We ran transition-state theory on optB88-vdW//r²SCAN+rVV10 on H2O adsorbed on a full inhibitor layer of trimethoxy(propyl)silane (bound by Si(nPr)(OMe)3 + H* → SiC5H13O2* + CH4O; 2.0 per nm²) on amorphous TiO₂ with 4.1 OH per 100 Å² of surface (1.46 nm² cell, gas at 10 Pa) (remark: r2SCAN+rVV10 missed its lab check on layers' densities and losses; one patch of a glass that a learned potential made; the reference surface relaxed to a lower form) and found that its base-10 logarithm of the equilibrium fractional coverage of the intact adsorbate at 250 °C, without reactions is -4.5.
We ran r²SCAN on Pb substituting for Cu at the Σ5 (210)[001] symmetric tilt grain boundary in fcc Cu (one Pb atom per 0.14 nm² of boundary, pulled along its normal at 0 K with the lateral lattice held, 30-site bicrystal 3.6 Å across at its narrowest with boundaries 12 Å apart) and found that its mean lateral stress (at the highest normal stress, tension positive) is 6.4 GPa and its shear stress on the boundary plane (at the highest normal stress) is 0.0 GPa.
We ran ωB97M-V//ωB97X-D3(BJ) on the gas-phase dissociative electron attachment e⁻ + As(tBu)Cl2 → AsCl2 + tBu⁻ (remark: not checked against measurements) and found that its thermochemical threshold E_th(0 K) is 2.61 eV.
When a Zn atom (bonded to 4 O; 3.37 Å from the defect) at an O vacancy (charge 0; the missing O was bonded to 3 In; nearest metals In at 1.4 Å, In at 2.1 Å, In at 2.4 Å, In at 3.3 Å and In at 3.3 Å) in amorphous ternary oxide containing indium and zinc in a mole ratio of 2 to 1 is calculated with LAK on r²SCAN geometries (remark: such values missed their lab check; a learned potential made the glass), the ⁶⁷Zn quadrupole coupling C_Q (eQV_zz/h) is 9.9 MHz.
When the reaction Si-O + NH3 → Si-NH2 + H-O of one molecule with one Si-O bond in a-SiO₂ with OH:Si = 1:6 (Si₃₆O₇₅H₆ cell) (at one 1.64 Å bond picked for a low transition state, with the attacked Si bonded to 4 O, and the leaving O to 2 Si at an angle of 120° to the bond) is calculated with r²SCAN on r²SCAN+rVV10 geometries (remark: the same calculation in r2SCAN+rVV10 missed its lab check on reaction energies; the glass is a bond-switching model), the ΔE_rxn (vs. free molecule + empty glass, negative = favourable) is 0.20 eV.
We ran r²SCAN on HSE06 geometries on the O–vacancy complex (O_N–V_Al) in wurtzite AlN in P6₃mc (charge +1, spin 3/2, about Cs symmetry, nucleus: Al with 4 N at 1.87 to 1.89 Å, 1.89 Å from the atom with the most spin) (remark: a state with opposed spins is lower; the ground state is unsure; the isotropic part lacks core polarization) and found that its a_iso(²⁷Al) is -9.92 MHz and its axial hyperfine coupling constant b of ²⁷Al with A∥ = a + 2b is 0.28 MHz.
When the elementary step SiHCl₂* + * → SiCl₂* + H* on NiSi₂(111) with Si termination is calculated with r²SCAN+rVV10//rev-vdW-DF2 (remark: not checked against measurements), the energy change of the surface reaction, each species adsorbed on its own is 0.21 eV.
When the ligand-exchange pathway from RhCl(PF₃)₂ + Zn(C₂H₅)₂ to Rh(C₂H₅)(PF₃)₂ + Zn(C₂H₅)Cl in the gas phase is calculated with ωB97X-D3(BJ), the Rh-C distance (new bond, first product) is 2.06 Å, the MBO(Rh–C) for the new bond in the first product is 0.81, the Hirshfeld partial charge on the Rh atom of the first product is 0.04 e, the length of the new zinc–chlorine bond in the second reaction product is 2.11 Å, the Mayer bond index for the Zn-Cl bond formed in the second product is 1.02 and the Hirshfeld partial charge q(Zn) in the second product is 0.50 e.
When the electron-impact fragmentation of HfCl₃(NiPr₂) gas into a rearranged HfCl₂(NiPr₂)⁺ cation and the atomic anion Cl⁻ is calculated with ωB97M-V//ωB97X-D3(BJ) (remark: not checked against measurements), the thermochemical threshold E_th(0 K) is 7.91 eV.
We ran r²SCAN+rVV10 on hydridodimethylaluminium adsorbed on amorphous Si3N4 with 4.3 NH2 and 4.3 NH per nm² (1.16 nm² cell) (remark: one patch of a glass that a learned potential made; the slab has a lower form) and found that its change in the cell's dipole moment on adsorption (positive if its positive end points outward) is -0.47 e Å, its ΔE_ZPE of adsorption is 0.11 eV and its entropy of adsorption in the harmonic approximation at 250 °C and 1 bar is -202 J/(mol K).
We ran r²SCAN+rVV10 on the band of the Si-O stretch of O bonded to Hf and Si (mixed with the Hf-O stretch of O bonded to Hf and Si; one mode per cell) at the reacting site after the step O-H* + Hf(NEtMe)4 → O-Hf(NEtMe)3* + HNEtMe on Si(100)-(2×1), with one OH and one H on each dimer, and every OH on the same side of the row (1.2 nm² cell) (remark: the product may have lower forms) and found that its ν̃_harm is 965 cm^-1 and its harmonic frequency of the deuterated isotopologue (D replacing H) is 967 cm^-1.
We ran rev-vdW-DF2 on CH₃CH₂CH₂ adsorbed on tetragonal MoSi₂(110) with mixed Mo/Si termination (remark: this method missed its lab check) and found that its formation energy w.r.t. CH₄(g) + H₂(g) is 1.41 eV.